First-principles data

formula & symmetry & method & remark & result \\
\hline
Ba$_2$SiTe$_4$ & P2$_1$/m & r²SCAN+rVV10 & - & V$_{zz}$(Si) -0.78 ×10²¹ V/m²; silicon electric field gradient (EFG) asymmetry parameter 0.85 \\
RhPb$_2$ & I4/mcm & DFT (r2SCAN) & metallic, and in good metals electrons carry most of the heat & ratio of bulk to shear moduli (K/G) 2.75; longitudinal speed of sound 3.25 km s⁻¹; S-wave velocity V$_S$ 1.61 km s⁻¹; average speed of sound 1.81 km s⁻¹; characteristic Debye temperature Θ 192 K; minimal lattice thermal conductivity (k$_{min}$) 0.46 W/(m·K) \\
TiIr & Amm2 & DFT (r2SCAN) & - & mean imaginary part of the interband dielectric function from 800 to 2500 nm 36 \\
TbAuGe & P6$_3$mc & DFT (r2SCAN) & - & closest Au–Ge contact distance 2.62 Å; closest Tb–Ge contact distance 2.99 Å \\